Within r2SCAN ΔSCF, an O atom (of a hydroxyl; neighbours In at 2.12 Å (which has 5 O), In at 2.19 Å (6 O); H at 0.969 Å; 0.97 Å from the defect) at an O vacancy holding two H (charge +2; as one H on metal and a hydroxyl; the missing O was bonded to 2 In and 1 Ga; nearest metals Ga at 1.8 Å, In at 2.3 Å, In at 2.4 Å, Ga at 3.2 Å and In at 3.4 Å) in InGaZnO4 (amorphous, low density, 5.24 g/cm³) (remark: a learned potential made the glass; without the cell's charged background, about 0.2 eV higher per unit of positive charge) is found to have a ΔBE(O 1s) relative to the O mean in the defect-free film of 1.65 eV.